Measurements on AlN (zinc blende, F-43m) find an electronic permittivity of 4.2. With DFT-r2SCAN, we obtain for 4H-AlN an ε<sub>∞</sub> of 4.24, a lowest zone-centre optical mode frequency of 172 cm-1, a highest zone-centre vibrational frequency including the LO shift of 917 cm-1 and an average polar-mode frequency ⟨ω⟩ of 662 cm-1. Calculations on calcite-type BFeO<sub>3</sub> [R-3c] with HSE06, on the structure from r²SCAN+U yield an ε<sub>∞</sub> of 4.42. Calculations on NaBa4Be2Zr2B6O18ICl2 [P42nm] with DFT-r2SCAN yield an ε<sub>∞</sub> of 3.11, a lowest zone-centre optical mode frequency of 24 cm-1, a highest zone-centre vibrational frequency including the LO shift of 1426 cm-1 and an average polar-mode frequency ⟨ω⟩ of 115 cm-1. With DFT-r2SCAN, we obtain for BaHfK<sub>7</sub>Nb<sub>7</sub>O<sub>24</sub> [R3m] an ε<sub>∞</sub> of 4.77, a lowest zone-centre optical mode frequency of 95 cm-1, a highest zone-centre vibrational frequency including the LO shift of 890 cm-1 and an average polar-mode frequency ⟨ω⟩ of 219 cm-1. With HSEsol, we obtain for the sodium thorium silver arsenide NaThAgAs<sub>2</sub> [P-3m1] an ε<sub>∞</sub> of 11.28, a lowest zone-centre optical mode frequency of 26 cm-1 and a highest zone-centre vibrational frequency including the LO shift of 218 cm-1. Calculations on the iron niobium oxide FeNbO<sub>4</sub> [Pbcn] with HSE06, on the structure from r²SCAN+U yield an ε<sub>∞</sub> of 5.51. With r²SCANh, we obtain for As<sub>6</sub>Mg<sub>3</sub>SeSi<sub>3</sub>Zn [R3] an ε<sub>∞</sub> of 8.02, a lowest zone-centre optical mode frequency of 82 cm-1 and a highest zone-centre vibrational frequency including the LO shift of 417 cm-1. Calculations on the uranium tungsten oxide UWO<sub>6</sub> [P4] with r²SCAN+U yield an ε<sub>∞</sub> of 5.55, a lowest optical phonon frequency of 100 cm-1, a highest zone-centre vibrational frequency including the LO shift of 953 cm-1, a greatest of the three principal refractive indices of 2.41 and a largest principal component of the Born dynamical charge on tungsten of 10.26 e. With HSE06, on the structure from r²SCAN+U, we obtain for rhombohedral BiFeO<sub>3</sub> [R3c] an ε<sub>∞</sub> of 6.31. With HSE06, on the structure from r²SCAN+U, we obtain for the lithium manganese fluoride Li<sub>2</sub>MnF<sub>4</sub> [P4<sub>1</sub>22] an ε<sub>∞</sub> of 2.05. With DFT-r2SCAN, we obtain for CsRbHfWO3(BO3)2 [Pna21] an ε<sub>∞</sub> of 3.88, a lowest zone-centre optical mode frequency of 52 cm-1 and a highest zone-centre vibrational frequency including the LO shift of 1481 cm-1. With r²SCAN+U, we obtain for the gallium vanadium oxide GaVO<sub>4</sub> [C2/m] an ε<sub>∞</sub> of 5.08, a lowest zone-centre optical mode frequency of 98 cm-1, a highest zone-centre vibrational frequency including the LO shift of 1058 cm-1, an ω<sub>min</sub> of the polar optical modes of 130 cm-1 and a birefringence Δn at zero frequency of 4.49.